compound & space group & case & theory & remark & result \\
\hline
interstitial Zn in H-free amorphous SiOC at 9% C & - & E_F = E_CBM − E_g/2 & PBEsol on r²SCAN geometries & not checked against measurements; the glass is a bond-switching model; no lower charge was tried & charge state with the lowest formation energy 0.00 e \\
single Rh impurity in hydrogenated a-SiC with 42% H & - & E_F = E_CBM − E_g/2 & r²SCAN & not checked against measurements; the glass is a bond-switching model; no lower charge was tried & charge state with the lowest formation energy -1 e \\
Ru atom inserted into amorphous Ga₂O₃ & - & E_F = E_CBM − E_g/2 & r²SCAN+rVV10 on r²SCAN geometries & not checked against measurements; a learned potential made the glass & charge state with the lowest formation energy 3 e \\
La atom inserted into amorphous Al₂SiO₅ & - & E_F = E_CBM − E_g/2 & HSE06 on r²SCAN geometries & not checked against measurements; a learned potential made the glass & charge state with the lowest formation energy 3 e \\
CSi & P6₃mc & Na_i at the 90° C-core Shockley partial in the basal plane, 4H polytype, Burgers vector 1/3⟨1-100⟩, line along ⟨11-20⟩, glide plane (0001), core structure: glide set, with the double-period reconstruction, one defect per 12.3 Å of line & HSE06 on r²SCAN geometries & not checked against measurements & most stable charge state at the dislocation core with the Fermi level at mid-gap 1 e; lowest-formation-energy charge state in the bulk crystal, E_F at midgap 1 e; ε(+1/0) − E_VBM,bulk at the core 1.76 eV; ε(0/-1) − E_VBM,bulk at the core 1.83 eV \\
an extra La atom in amorphous InGaZnO4 & - & Fermi level at mid-gap & r²SCAN & not checked against measurements; a learned potential made the glass & charge state with the lowest formation energy 3 e \\
K atom inserted into amorphous GeO₂ & - & E_F = E_CBM − E_g/2 & r²SCAN & not checked against measurements; a learned potential made the glass & charge state with the lowest formation energy 1 e \\
Pb interstitial in carbon-doped oxide (SiCOH) with CH3:Si = 2:3 & - & E_F = E_CBM − E_g/2 & r²SCAN+rVV10 on r²SCAN geometries & not checked against measurements; the glass is a bond-switching model; a higher charge may be more stable & charge state with the lowest formation energy 1 e \\